Calculations on orthorhombic La3AuN (space group Cmcm) with PBEsol yield a net magnetic moment of 0.00 μB per atom.
Calculations on tetragonal TaVO4 (space group P-421m) with r2SCAN+rVV10 yield a bulk modulus of 238 GPa.
With r2SCAN+rVV10, we obtain for Pb2HfS4 (space group Pbam) a formation energy of -1.14 eV per atom.
Calculations on the (10-12) surface of SrY4Si3O13 (space group P63) with r2SCAN yield a surface energy of 1.20 J/m².
With r2SCAN, we obtain for tetragonal DyMn4Al8 (space group I4/mmm) (remark: 4f moments left out) a net magnetic moment of 0.00 μB per atom.
Calculations on tetragonal La2Sc3RuSn2 (space group P4/mmm) with r2SCAN yield a bulk modulus of 70 GPa.
With derived from HSE06, and from the study of doping limits (r2SCAN, against HSE06's band edges), we obtain for monoclinic Li6CdGe3Te2Se4S4 (space group Pc) a span between the two doping limits of 0.86 eV.
With HSEsol, we obtain for monoclinic Pb16PdZr3Ti12O48 (space group Pm) a calculated band gap of 2.90 eV.